First-principles data

cobalt platinum nickel silicide CoPt2Ni2Si4 in P3m1, (11-20) facet, d_slab = 7.8 Å
functional: DFT-r2SCAN
work function: 4.96 eV

Sr2SbBr in R-3m
functional: M05-2X
computed widest gap near the Fermi level: 3.552 eV
computed gap between filled and empty levels: 3.552 eV

Hf4TaSSe9 in P1, neutral Ta-on-Hf antisite (site 3 of 4), 30-atom cell
functional: DFT (LDA)
density of states within about 0.4 eV of the Fermi level: 0.268 states/eV per atom

Pd3IrGe2Si2 in Pm, substitutional bismuth impurity at the germanium site (site 1 of 2), 1 of 8 replaced
functional: DFT-r2SCAN
density of states within about 0.4 eV of the Fermi level: 0.260 states/eV per atom

Zn6S3Se2Te in Cm, substitutional chlorine impurity at the sulfur site (site 2 of 3), 1 of 9 replaced
functional: MACE-MPA-0+D3(BJ) (machine-learned potential)
substitution energy: 0.25 eV

MgLaCoAl2 intermetallic in P4/mmm
functional: DFT (LDA)
density of states within about 0.4 eV of the Fermi level: 0.423 states/eV per atom

V8Cr3W intermetallic in C2/m
functional: DFT-HSE06
energy of formation: 0.21 eV per atom

Ti3Ag intermetallic in P4/nmm, (100) facet, d_slab = 8.6 Å
functional: DFT-PBEsol
surface energy: 1.95 J/m²